Simulation summary

Formula, Space group, System, Theory, Remark, Theoretical width of the largest electronic gap close to E_F [eV], Theoretical occupied-unoccupied gap [eV], lab value
germanium(II) selenide (GeSe), Cm, "neutral germanium vacancy (V(Ge)) (3-fold site), calculated in a cell of 30 atoms", HSE06 hybrid DFT, -, 0.628, 0.504, "undoped GeSe (orthorhombic, Pnma): band gap = 1.16 eV"
SrAgP, P6₃/mmc, "calcium on the strontium site (Ca(Sr)), sublattice concentration 1/18", DD-r2SCANH, -, 1.064, 1.064, -
Al7P6As, Imm2, "Mg substituting for Al (site 1 of 4), 1 in 14", DFT (PBEsol), "doubtful: the moment doesn't fit the electron count, so bands are partly filled on this k-mesh", 1.057, 0.000, -
dilanthanum trisulfide (La₂S₃), C2/m, -, HSE06 hybrid DFT, -, 2.991, 2.991, La2S3 (phase not stated): band gap = 2.91 eV